Bi2SO6(001) surface in C2/c, monoclinic, 11.7 Å thick layer; DFT-PBEsol; valence band maximum below the vacuum level: 5.79 eV